Ga2CuAsTe2 (I-4m2, tetragonal) was studied in r2SCAN meta-GGA, where its logarithmic average phonon frequency ω_log at 0.1 holes per atom in r2SCAN equals 9.2 meV. YSb5O14 (Pnma, orthorhombic) was studied in r2SCAN meta-GGA, where its magnetic moment equals 0.00 Bohr magnetons per atom. Within HSE06 hybrid DFT, Hf2(CN2)N2 (P-3m1) is found to have a theoretical lowest direct bandgap of 3.84 eV, a density of 8.19 g/cc and a decomposition energy (negative if stable) of -7 meV/atom. Co12Fe5Tb2 (R-3m, rhombohedral) was studied in r2SCAN meta-GGA (remark: 4f levels left out), where its theoretical Eg equals 0.00 eV.